compound, theory, ρ [g/cm³], cohesive energy (E_coh) [eV/atom], expt.
gamma-tricalcium orthophosphate, DFT-r2SCAN, 3.48, 5.87, "density 3.47 g/cm³ (tuite); Ca3(PO4)2 (phase not stated): cohesive energy 7278 kJ/mol (298 K, standard enthalpy of atomisation)"